r2SCAN+D3(BJ) gives HgP2 in P63/mmc (at p = 8 GPa) (remark: doubtful: it relaxed to a cell whose proportions differ from the given one's by over 8%) a density of states within about 0.2 eV of the Fermi level of 0.219 states/eV per atom.

r²SCAN predicts that Au3Ba2Si in Pmm2 has a density of states within about 0.2 eV of the Fermi level of 0.524 states/eV per atom, a shear modulus (Hill average) of 20.57 GPa, a Young's modulus (Hill average) of 54.71 GPa, a Poisson's ratio (Hill average) of 0.330, a longitudinal speed of sound in a polycrystal of 3.024 km/s and a transverse speed of sound in a polycrystal of 1.523 km/s.

HSE12 predicts that Au5SiP in P4/mmm has a density of states within about 0.2 eV of the Fermi level of 0.219 states/eV per atom.

PBEsol+SOC predicts that Co3RuY2 in R-3m has a density of states within about 0.2 eV of the Fermi level of 1.272 states/eV per atom, a largest spin moment on one atom of 0.968 μB and a largest orbital moment on one atom, in size of 0.080 μB.

WC gives LiPd2Sn in Fm-3m a density of states within about 0.2 eV of the Fermi level of 0.403 states/eV per atom and a mean Fermi velocity of 8.595 10⁵ m/s.

r²SCAN gives SrAl in R-3m a density of states within about 0.2 eV of the Fermi level of 0.504 states/eV per atom, a mean Fermi velocity of 3.389 10⁵ m/s, a Drude plasma energy (mean over directions) of 2.076 eV, a Drude plasma energy (in the basal plane) of 2.359 eV, a resistivity times mean free path, ρλ (mean over directions) of 51.02 10⁻¹⁶ Ω m² and a resistivity times mean free path, ρλ (in the basal plane) of 40.97 10⁻¹⁶ Ω m².

r²SCAN predicts that PdPt in P-6m2 has a density of states within about 0.2 eV of the Fermi level of 1.850 states/eV per atom, a mean Fermi velocity of 3.041 10⁵ m/s, a Drude plasma energy (mean over directions) of 6.642 eV, a Drude plasma energy (in the basal plane) of 7.455 eV, a Drude plasma energy (along c) of 4.605 eV and a resistivity times mean free path, ρλ (mean over directions) of 5.098 10⁻¹⁶ Ω m².

vdW-DF2 predicts that NiAl3 in C2/m (remark: doubtful: it relaxed to a cell whose proportions differ from the given one's by over 8%) has a density of states within about 0.2 eV of the Fermi level of 0.401 states/eV per atom and a mean Fermi velocity of 7.270 10⁵ m/s.

r2SCAN+SOC gives ε-InAu3 ((001) in-plane biaxial strain of +1.5%) a density of states within about 0.2 eV of the Fermi level of 0.315 states/eV per atom and a mean in-plane stress, positive in tension of 1.507 GPa.

GGA-PBEsol gives Ca3Ag in P-6m2 a density of states within about 0.2 eV of the Fermi level of 0.871 states/eV per atom, a shear modulus (Hill average) of 8.24 GPa, a Young's modulus (Hill average) of 21.93 GPa, an elastic constant C11 of 27.18 GPa, an elastic constant C12 of 18.84 GPa and an elastic constant C13 of 14.22 GPa.

vdW-DF-cx gives InCdSr in C2/m a density of states within about 0.2 eV of the Fermi level of 0.440 states/eV per atom.

GGA-PBEsol gives V4Au in I4/m (on the lattice of Ta4Au) a density of states within about 0.2 eV of the Fermi level of 1.321 states/eV per atom.